hybrid DFT (HSE06) run on AlHF₂ in C2/c finished: calculated band gap E_g = 7.34 eV
hybrid DFT (HSE06) run on BaHF in Pnma finished: calculated band gap E_g = 4.97 eV
hybrid DFT (HSE06) run on NaYPo₂ in I4₁/amd finished: calculated band gap E_g = 1.44 eV
hybrid DFT (HSE06) run on Na₄Th₃Te₈ in R-3m finished: calculated band gap E_g = 1.45 eV
hybrid DFT (HSE06) run on LiCe₂N₃ in Immm finished: calculated band gap E_g = 2.00 eV
hybrid DFT (HSE06) run on hexagonal La₂O₃ finished: calculated band gap E_g = 5.28 eV; vs lab value: band gap = 5.8 eV (hexagonal)
DD-r2SCANH run on KScO₂ in R-3m finished: calculated band gap E_g = 6.72 eV
hybrid DFT (HSE06) run on Li3MgTcO6 in C2 finished: calculated band gap E_g = 2.30 eV
hybrid DFT (HSE06) run on CsSb₄O₆Cl in P6/mmm finished: calculated band gap E_g = 3.83 eV
hybrid DFT (HSE06) run on LaAu₃O₆ in R-3m finished: calculated band gap E_g = 2.72 eV
hybrid DFT (HSE06) run on NbO2I in P21/m finished: calculated band gap E_g = 1.72 eV
hybrid DFT (HSE06) run on Cs₂CuSbBr₆ in R3m finished: calculated band gap E_g = 2.48 eV
hybrid DFT (HSE06) run on Na3TlI4 in I4/mmm finished: calculated band gap E_g = 2.97 eV
hybrid DFT (HSE06) run on Li₂PtCl₆ in P-31m finished: calculated band gap E_g = 3.45 eV
hybrid DFT (HSE06) run on K₂ThS₃ in C2/m finished: calculated band gap E_g = 3.96 eV
vdW-DF-cx run on SrAuI in R-3m finished: calculated band gap E_g = 0.00 eV
an optimally tuned hybrid run on LiCaH3 in Pm-3m finished: calculated band gap E_g = 2.98 eV
r2SCAN+rVV10 run on NbSe₂Br₂ in C2/m finished: calculated band gap E_g = 1.06 eV
an optimally tuned hybrid with spin-orbit coupling run on GeO(SO₄) in C2/c finished: calculated band gap E_g = 6.95 eV
GW (G0W0 from r2SCAN) run on K₂SbF₅ in Cmcm finished: calculated band gap E_g = 8.26 eV
r2SCAN+rVV10 run on Lu3InSe5 in P21/m finished: calculated band gap E_g = 1.25 eV
r2SCAN+rVV10 run on TiPd in P4/mmm, NM calculation finished: calculated band gap E_g = 0.00 eV
GW (G0W0 from r2SCAN) run on TlSmSe₂ in R-3m, start: r²SCAN (remark: 4f levels left out) finished: calculated band gap E_g = 2.28 eV
hybrid DFT (HSE06) run on beta-CdUO₄ finished: calculated band gap E_g = 3.86 eV